First-principles data

compound  space group  functional  result
Ra2HfSnO6 (radium hafnium tin oxide)  Fm-3m  r2SCAN  electron occupation of the 5d subshell per hafnium atom 1.8; mean energy of the filled hafnium 5d states measured from the valence band edge -2.62 eV; electron occupation of the 5s subshell per tin atom 0.6; mean energy of the filled tin 5s states measured from the valence band edge -6.19 eV; electron occupation of the 5p subshell per tin atom 1.0; mean energy of the filled tin 5p states measured from the valence band edge -3.61 eV
Ti3VAl2 intermetallic  Cmmm  r2SCAN  electron occupation of the 3d subshell per titanium atom 3.0; band center ε_3d − E_F of occupied Ti states -1.58 eV; electron occupation of the 3d subshell per vanadium atom 3.9; band center ε_3d − E_F of occupied V states -1.37 eV; electron occupation of the 3p subshell per aluminum atom 2.5; band center ε_3p − E_F of occupied Al states -2.85 eV
TiPt6Sb (titanium platinum antimonide)  P4/mmm  r2SCAN  electron occupation of the 5p subshell per antimony atom 3.2; band center ε_5p − E_F of occupied Sb states -5.77 eV
LiNpSn2Br8 (lithium neptunium tin bromide)  P2/m  r²SCAN+U  electron occupation of the 6d subshell per neptunium atom 1.7; electron occupation of the 5f subshell per neptunium atom 4.2; mean energy of the filled neptunium 5f states measured from the valence band edge -0.54 eV; electron occupation of the 5s subshell per tin atom 2.0; mean energy of the filled tin 5s states measured from the valence band edge -5.31 eV; electron occupation of the 5p subshell per tin atom 1.4